Calculated properties

Compound	Symmetry	System	Method	Remark	Result
ordered CuGaSe₀.₅S₁.₅	C2, #5	point defect Ga_{Cu}, in the growth that favours it most	r²SCAN with HSE06 band edges	further charges may be stable	formation energy with Fermi level in mid gap 1.54 eV
Zn₂Ti₃O₈ (110)	P4₃32, #212	outermost layer a half layer of Ti₂O₄, subsurface 2 O, from the bulk band edges	HSE06	-	ionization potential 9.0 eV
wurtzite-stannite Cu₂ZnSiS₄	-	point defect Vac_{Si}, in the growth that favours it most	r²SCAN with HSE06 band edges	further charges may be stable	formation energy with Fermi level at valence band top (charge +2) 2.97 eV; formation energy with Fermi level at valence band top (charge -2) 5.38 eV; formation energy with Fermi level at valence band top (charge -3) 7.35 eV; formation energy with Fermi level at valence band top (charge -4) 9.88 eV
SiTe₃ (001)	Pnma, #62	outermost layer SiTe₃, subsurface SiTe₃	r²SCAN+rVV10	-	surface energy 0.3 J/m2